When ordered Ge1.5Si1.5N4 (C2, monoclinic) is calculated with PBEsol (remark: doubtful: two programs disagree under PBEsol), the formation energy is -0.67 eV/atom.
When V8Ag (I4/mmm) is calculated with PET-MAD-S 1.6 (machine-learned potential), the formation energy is 0.06 eV/atom.
When niobium lead carbide (Nb3PbC) (Cmcm, orthorhombic) is calculated with MS1 (remark: doubtful: it includes the strain energy of another functional's geometry), the formation energy is -0.24 eV/atom.
When V2Cu3 (I4/mmm) is calculated with PBEsol, the formation energy is 0.10 eV/atom.